Crystal & System & Method & Remark & Result \\
\hline
hydroxylated α-cristobalite SiO$_2$(101) (single silanols, 4.9 OH/nm²) & band of the symmetric C-H stretch of CH3 bonded to N (4 modes per cell) at the reacting site after the step Hf-O-H* + SiH(NMe2)3 → Hf-O-SiH(NMe2)2* + HNMe2 (earlier: HfCl4 binds at O-H and loses Cl as HCl, then H2O replaces the grafted group's Cl with OH, releasing HCl (three times)), supercell cross-section 1.6 nm² & PBEsol & not checked against measurements; the product may have lower forms; rough, from few k-points & in-plane IR intensity per cell (x + y) 200 km/mol \\
otherwise clean Si(001)-(2×1) surface & band of the twist of SiH2 bonded to Ge and Si (one mode per cell) at the reacting site before the step SiH2* → SiH* + H* (bridging neighbouring atoms of two dimers in one row (Si and Ge)), supercell cross-section 2.4 nm² & rev-vdW-DF2 & not checked against measurements & IR intensity per cell with the field normal to the surface 0.1 km/mol \\
β-Si$_3$N$_4$(0001) with 6.0 NH$_2$/nm² and 6.0 NH/nm² & band of the N-H stretch of NH bonded to two Si (one mode per cell) at the reacting site after the step N-H* + B2H6 → N-B2H5* + H2, supercell cross-section 1.5 nm² & PBEsol & not checked against measurements; the product may have lower forms & IR intensity per cell with the field normal to the surface 16 km/mol \\
amorphous InGaZnO4 with 6.9 OH per nm² & band of the umbrella of SiH3 bonded to O (mixed with the antisymmetric deformation of SiH3 bonded to O; one mode per cell) at the reacting site before the step O-SiH3* + H2O → O-SiH2(OH)* + H2 (earlier: SiH3(NiPr2) binds at O-H and loses NiPr2 as HNiPr2), 1.2 nm² cell & PBEsol & not checked against measurements; one small patch, and a learned potential made the glass & IR intensity per cell with the field normal to the surface 20 km/mol \\